{"compound": "aqueous species CeF5(H2O)2⁻", "system": "pentagonal bipyramidal, singlet", "method": "ωB97M-V/SMD//B3LYP-D4 with no outer waters", "intrinsic atomic orbital charge on Ce [e]": 1.34, "mean intrinsic atomic orbital charge per F ligand [e]": -0.53, "mean intrinsic atomic orbital charge per water ligand [e]": 0.15, "intrinsic atomic orbital charge on the most positive H [e]": 0.425}